compound; symmetry; case; observed; functional; remark; result
Co₄WTa; F4̄3m; magnetic moments reversed on every other (001) plane; -; PW91; doubtful: it includes the strain energy of another functional's geometry; energy relative to the ferromagnetic start 3.90 meV per Co atom
PtFe; Pm3̄m; -; PtFe (L1_0, P4/mmm): saturation moment per atom 1.7 μB (approximate value, magnetometry); rSCAN; -; magnetic moment 1.86 μB per atom
L12 ScPd3; Pm-3m; -; -; DFT (PBEsol); -; "density of states within about 0.2 eV of the Fermi level 0.666 states/eV per atom; mean Fermi velocity 3.624 10⁵ m/s"
VPtLiO₄; Imma; -; -; PBE+U; -; volume 11.5 Å³ per atom